{"formula": "Au3Ba2Ge", "sg": "No. 25", "xc": "r²SCAN", "compression modulus [GPa]": 51}